First-principles data

Compound	Symmetry	Theory	Result
monoclinic Au₆GaGe₂	C2/m, no. 12	r²SCAN	average atomic basin volume of gold from Bader analysis 21.7 Å³; average atomic basin volume of gallium from Bader analysis 13.3 Å³; average atomic basin volume of germanium from Bader analysis 17.0 Å³
trigonal copper(II) orthophosphate (Cu₃(PO₄)₂)	P3̄m1, no. 164	r²SCAN	N_v at 300 K 6.9e+19 per cm³; valence-band separation E_v1 − E_v2 within the VBM spin channel 0.31 eV; splitting between the highest spin-up and highest spin-down valence states 0.27 eV
monoclinic Ti₂O(PO₄)₂	C2/m, no. 12	r²SCAN	enthalpy of formation -2.85 eV per atom
monoclinic MoH₂Br₈	C2/m, no. 12	r2SCAN+rVV10	enthalpy of formation -0.39 eV per atom